DFT results

* centrosymmetric orthorhombic (Pbcn) HfO₂ with Ti dopants on 9.38% of the metal sites, stress-free, one quasi-random Hf29Ti3O64 cell: HSE06 on r²SCAN+rVV10 geometries (remark: not checked against measurements) calculated band gap (counting any defect levels) 5.27 eV
* diamond cubic silicon, arsenic–zinc defect pair (AsSi–ZnSi), charge 0, spin 1/2, about Cs symmetry, nucleus: Si with 4 Si at 2.35 to 2.36 Å, 3.81 Å from the atom with the most spin, mean of 2 alike, the higher in isotropic coupling's size of 2 such: HSE06 net spin on the atom (in its Voronoi cell) 0.018 electrons, net s spin on the atom (in its PAW sphere) 0.001 electrons, net p spin on the atom (in its PAW sphere) 0.008 electrons
* a-InGaZnO₄, In atom (bonded to 5 O and 1 H; to 6 O without the defect; 1.92 Å from the defect) at an O vacancy holding one H (charge +1; as H on metal; the missing O was bonded to 1 In, 1 Ga and 2 Zn; nearest metals Zn at 2.1 Å, Ga at 2.1 Å, In at 2.1 Å, Zn at 2.3 Å and Zn at 3.3 Å): HSE06 on r²SCAN geometries (remark: such values missed their lab check, which had only other elements; a learned potential made the glass; the sign means little, as η is near 1) quadrupole coupling C_Q of ¹¹⁵In -131 MHz
* methylated amorphous SiO2 (a model of SiOCH), with 2.8 Si-CH3 and 1.4 OH per nm², reaction O-H* + Ru(EtCp)(NC4H4) → O-Ru(EtCp)* + pyrrole (Ru(EtCp)(NC4H4) = (ethylcyclopentadienyl)(pyrrolyl)ruthenium) at a full inhibitor layer of acetic acid (bound by AcOH + OH* → C2H3O2* + H2O; 0.7 per nm²), 1.45 nm² cell, gas at 10 Pa: transition-state theory on rev-vdW-DF2//r²SCAN+rVV10 (remark: not checked against measurements; no saddle was found; one patch of a glass that a learned potential made; the products lie above the transition state; the slab may have a lower form; with estimated vibrations) log10 of the net rate per site in s⁻¹, ignoring competing reactions (150 °C) -14.0, log10 of the net rate per site in s⁻¹, ignoring competing reactions (250 °C) -10.7, log10 of the net rate per site in s⁻¹, ignoring competing reactions (350 °C) -8.5
* free-standing HfO₂ slab (parent phase: monoclinic P21/c, orientation: (001), cation layers: 6), 2×1 cell, bare: r²SCAN+rVV10 (remark: not checked against measurements) surface stress along the cell's 10.17 Å edge (positive if tensile) 3.13 N/m, surface stress perpendicular to the cell's 10.17 Å edge (positive if tensile) 4.40 N/m, magnitude of the shear surface stress along the cell's 10.17 Å edge 5.72 N/m
* O vacancy occupied by a single H atom in amorphous In-Ga-Zn-O (In:Ga:Zn = 4:2:3), Fermi level at the conduction band minimum, against ½O2 and ½H2: r²SCAN (remark: a learned potential made the glass; not checked against measurements; some of its traps are shallow in r2SCAN, and may ionise in a larger cell) standard deviation over sites of the formation energy (charge -1) 0.46 eV
* bare Mo(110), dicarbonyl(methylcyclopentadienyl)(nitrosyl)molybdenum adsorbed on a full inhibitor layer of bis(dimethylamino)dimethylsilane (bound by SiMe2(NMe2)2 → SiC6H17N2* + ½ H2; 2.0 per nm²), less one molecule per cell,, 1.54 nm² cell: transition-state theory on r²SCAN+rVV10 (remark: not checked against measurements; the adsorbed molecule has taken so much charge that it has all but reacted; with estimated vibrations) Arrhenius activation energy of molecular desorption (250 °C) 6.77 eV, log10 of the prefactor of molecular desorption in s⁻¹ (250 °C) 21.4, log10 of the rate constant of molecular desorption in s⁻¹ (150 °C) -59.3, log10 of the rate constant of molecular desorption in s⁻¹ (250 °C) -43.9, log10 of the rate constant of molecular desorption in s⁻¹ (350 °C) -33.4
* Ru (space group P63/mmc), cleavage through a sheet of interstitial H in the (0001) plane, 3.95 H per nm² or 1 per 4 primitive cells of the plane, neutral cell, cut between atomic planes 2.13 Å apart: r²SCAN (remark: not checked against measurements) change in the rigid work of separation per H atom (from the pure crystal's) -1.06 eV, peak traction (in rigid separation) 36.4 GPa, relative change in the peak traction (from the pure crystal's) -8.1 %
* reaction Rh(C2H4)2(Cp)* + H* → Rh(C2H4)2* + CpH* on Rh(111): optB88-vdW//rev-vdW-DF2 (remark: this method puts whole depositions too far uphill) reaction energy (each species adsorbed separately) -1.32 eV
* 4H-SiC (space group P63mc), Cl on C's site next to interstitial H, 4H polytype, charge -1, spin 1/2, on the hexagonal site of C, about C1 symmetry, nucleus: Si with 4 C at 1.88 to 1.89 Å, 2.65 Å from the atom with the most spin: r²SCAN on HSE06 geometries net spin on the atom (in its Voronoi cell) 0.054 electrons
* m-zirconia, calcium replacing zirconium (CaZr), in its lowest form at each charge: HSE06 (remark: not checked against measurements) change in formation energy at a hydrostatic volume change of -1.5% (charge -2, Fermi level at the valence band top) 163 meV, change in formation energy at a hydrostatic volume change of +1.5% (charge -2, Fermi level at the valence band top) -142 meV, change in formation energy at -2% biaxial strain in the (001) plane (charge -2, Fermi level at the valence band top) 493 meV, change in formation energy at +2% biaxial strain in the (001) plane (charge -2, Fermi level at the valence band top) -397 meV, change in formation energy at -1% strain under uniaxial stress along [100] (charge -2, Fermi level at the valence band top) 117 meV, change in formation energy at +1% strain under uniaxial stress along [100] (charge -2, Fermi level at the valence band top) -118 meV
* ordinary Ge–Ge bond in the vicinity of the interface of nitrided GeO₂ with (001) germanium, 1.1 Å into the Ge from interface 2, total charge 0, reaction: among the atoms of Ge-Ge + HF, a step that breaks Ge-Ge and F-H and forms Ge-H, Ge-H and Ge-F: r²SCAN + transition-state theory with a kT/h prefactor (remark: one path at one site in one model; a more direct path may be much lower; not checked against measurements) log10 of the zero-point-corrected forward rate per second (at 125 °C) -7.0, log10 of the zero-point-corrected forward rate per second (at 400 °C) 1.4, log10 of the zero-point-corrected reverse rate per second (at 125 °C) -1.0, log10 of the zero-point-corrected reverse rate per second (at 400 °C) 4.9
* amorphous Al2O3 with 7.2 OH per nm², reaction O-H* + MoCl5 → O-MoCl4* + HCl at a full inhibitor layer of butanoic acid (bound by nPrCOOH + OH* → C4H7O2* + H2O; 4.5 per nm²), 1.11 nm² cell, gas at 10 Pa: transition-state theory on rev-vdW-DF2//r²SCAN+rVV10 (remark: not checked against measurements; from a constrained structure, not a true saddle; one patch of a glass that a learned potential made; the slab has a lower form; with estimated vibrations) log10 of the rate constant of the reaction from the adsorbed state in s⁻¹ (400 °C) -19.3
* Al₆Re (space group #63): RPBE (remark: not checked against measurements) electron-phonon coupling constant λ 0.422, transport electron-phonon coupling constant λ_tr (along a) 0.411, transport electron-phonon coupling constant λ_tr (along b) 0.430, transport electron-phonon coupling constant λ_tr (along c) 0.475, logarithmic average phonon energy ω_log 18.8 meV
* interstitial hydrogen near the interface between amorphous SiO₂ and the underlying amorphous InGaZnO₄, 1.0 Å into the amorphous InGaZnO4 from interface 1, bonded to 1 O at charge +1, bonded to 2 Ga at charge -1: HSE06 (remark: one site in one model) net spin moment (charge state +1) 0.00 μB, length of the H atom's shortest bond, to O (charge state +1) 1.004 Å, intrinsic atomic orbital (IAO) charge of the H atom (charge state +1) 0.38 e
* Al(C₂H₅)₂Cl(ads) → Al(C₂H₅)₂(ads) + Cl(ads) on Al₃Sc(111) with mixed Al/Sc termination: rev-vdW-DF2 (remark: this method missed its lab check; no saddle was found on the path) energy of the proposed path's top above the adsorbed reactant 0.10 eV, energy of the proposed path's top relative to the gas-phase reactant -1.60 eV